First-principles data

MnFe$_{2}$Ni$_{8}$ (space group C2/m), [100] axis strained uniaxially by +3.6% | TM | magnetization M 1.27 μ_B/atom